First-principles data

PET-OMat-S (machine-learned potential) predicts that Li$_2$TaNbO$_6$ (Amm2) (+1.5% biaxial strain in the (100) plane) has a strain-induced change in total energy of 2.151 meV atom⁻¹ and an average in-plane stress (tensile positive) of 1.562 GPa.